Calculated properties

[PBEsol] HfTiO4 in Pmc2_1, orthorhombic: average ε_∞ = 3.686, orientationally averaged refractive index in the long-wavelength limit = 1.920 [experiment: HfTiO4 (orthorhombic, Pbcn): refractive index = 2.2 (film, at 550 nm, annealed, XPS Hf:Ti 0.38:0.62)]